At the HSE06 level, the (010) surface of RbSnCl3 in Amm2 (11.4 Å film) (remark: doubtful: the cells may differ in a second way, such as a distortion that only some of them made, so their differences needn't come from the stated change) shows a conduction band minimum below the vacuum level of 2.72 eV. According to HSE06, a (110) film of PdBaTe (about 11 Å thick, orientation given in the ordered crystal's axes, with calcium in place of the outermost barium) has a conduction band minimum below the vacuum level of 3.16 eV. At the r2SCAN level, the (100) surface of TlHF2 in I4/mcm (8.8 Å film) shows a conduction band minimum below the vacuum level of 2.87 eV. According to r2SCAN+D4, the (001) surface plane of LaSbO4 (lanthanum orthoantimonate) in No. 15 (4.1 Å thick film) has a conduction band minimum below the vacuum level of 2.84 eV. At the PBEsol level, the (100) surface of Al2O3 in Cmc21 (14.6 Å film) shows a conduction band minimum below the vacuum level of 6.63 eV. In the lab, Al2O3 (amorphous) shows an electron affinity of 3 eV. According to PBEsol, a substitutional Ga impurity at the Mn site in a sheet of MnCaCl4 (on 1 of 6 sublattice sites) has a conduction band minimum below the vacuum level of 5.10 eV. According to N12-SX, a sheet of CoTeBr in No. 12 (5-layer) has a conduction band minimum below the vacuum level of 3.87 eV. According to HISS+SOC, the (110) surface plane of La3NOS2 in No. 12 (7.8 Å thick film) has a conduction band minimum below the vacuum level of 1.54 eV. At the vdW-DF2 level, the (010) surface plane of ordered Cd0.75Hg0.25S0.75Se0.25 in No. 8 (8.4 Å thick film) shows a conduction band minimum below the vacuum level of 4.89 eV. According to MS1, the (010) surface plane of WMg3O6 in No. 14 (10.6 Å thick film) has a conduction band minimum below the vacuum level of 2.73 eV. At the r2SCAN level, the (10-10) surface plane of TiTl2LiCl6 in No. 148 (6.0 Å thick film) shows a conduction band minimum below the vacuum level of 4.13 eV. At the PBEsol level, the (11-20) surface plane of CoSrO6At in No. 149 (5.2 Å thick film) shows a conduction band minimum below the vacuum level of 5.26 eV. According to EV93, the (100) surface plane of Sc4GeO8 in No. 12 (10.1 Å thick film) has a conduction band minimum below the vacuum level of 3.31 eV. At the PBEsol level, the (110) surface plane of CoCaNaH6 in No. 216 (4.9 Å thick film) shows a conduction band minimum below the vacuum level of 2.21 eV. At the HSE03 level, the (100) surface plane of Ag3PTe4 in No. 31 (13.0 Å thick film) shows a conduction band minimum below the vacuum level of 3.63 eV. According to HSE06, the (110) surface plane of NiSbO2 in No. 20 (8.8 Å thick film) (remark: doubtful) has a conduction band minimum below the vacuum level of 3.54 eV. At the HSE06 level, the (010) surface plane of ZnBeS2 in No. 8 (9.0 Å thick film) shows a conduction band minimum below the vacuum level of 3.09 eV. At the PBEsol level, the (010) surface plane of SnMgPAs in No. 9 (8.5 Å thick film) shows a conduction band minimum below the vacuum level of 4.37 eV. At the HSE12 level, a sheet of SnZrHf2S8 in No. 12 (3-layer) shows a conduction band minimum below the vacuum level of 5.36 eV. At the r2SCAN+rVV10 level, the (010) surface plane of HfBi2FeO6 in No. 14 (9.0 Å thick film) shows a conduction band minimum below the vacuum level of 3.37 eV. At the TASK level, the (11-20) surface plane of BiSrO3 in No. 148 (12.2 Å thick film) shows a conduction band minimum below the vacuum level of 3.15 eV. According to LDA, the (110) surface plane of ordered Mg0.5Cd0.5S in No. 26 (14.1 Å thick film) has a conduction band minimum below the vacuum level of 4.34 eV. According to SCAN+rVV10, the (11-20) surface of MgPbSnS3 in P3m1 (9.9 Å film) has a conduction band minimum below the vacuum level of 3.62 eV. According to HSE06, the (10-10) surface of Fr2HCl in R-3m (8.2 Å film) has a conduction band minimum below the vacuum level of 1.08 eV. At the HSE06 level, the (110) surface plane of ordered CdSe0.5Te0.5 in No. 122 (4.4 Å thick film) shows a conduction band minimum below the vacuum level of 3.33 eV. At the vdW-DF3-opt2 level, a (100) film of VNa2KO4 (film thickness ~14 Å, plane indexed on the ordered lattice) shows a conduction band minimum below the vacuum level of 3.03 eV. According to r2SCAN, the (11-20) surface plane of ordered Cd0.75Hg0.25Te in No. 156 (9.2 Å thick film) has a conduction band minimum below the vacuum level of 3.84 eV. According to r2SCAN, the (100) surface plane of wurtzite-derived Mg2SbN3 (15.4 Å thick film) has a conduction band minimum below the vacuum level of 3.07 eV. According to HSE06, the (100) surface plane of HgTl2GeTe4 in No. 121 (8.3 Å thick film) has a conduction band minimum below the vacuum level of 3.97 eV. According to r2SCAN+rVV10, the (001) surface plane of KAsF6 (potassium hexafluoroarsenate) in No. 12 (16.8 Å thick film) has a conduction band minimum below the vacuum level of 3.55 eV. According to HSE06, the (010) surface plane of AlGa2B2P5 in No. 8 (5.3 Å thick film) has a conduction band minimum below the vacuum level of 5.15 eV. According to HSE06, the (001) surface of LuVO3 in Pnma (10.3 Å film) (remark: doubtful) has a conduction band minimum below the vacuum level of 2.48 eV.